First-principles data

baddeleyite-type hafnium(IV) oxide, Te incorporated on the O sublattice, on the O site with 4 Hf neighbours at a mean 2.20 Å, net spin 0 μB at charge +4 and 1 μB at charge +3 | DD-r²SCAN (remark: it has rearranged away from the named sites; one charge is never the lowest (negative U); an unsure charge correction; the host also self-traps holes; such values missed their lab check) | spectral width of the emission at T = 0 K (h⁺ capture, initial q = +3): 0.55 eV